Simulation summary

formula, space group, case, method, c-axis lattice thermal conductivity at room temperature from the Boltzmann transport equation with r2SCAN+U [W/m·K]
CoAl(BO3)2, R-3, temperature: 300, r²SCAN+U+rVV10, 43.88
CsCu3O2, P-3m1, temperature: 300, r²SCAN+U, 0.48
GaTiSbO6, P4_2nm, temperature: 300, r²SCAN+U, 16.49
LiCuO2, C2/m, temperature: 300, r²SCAN+U, 6.16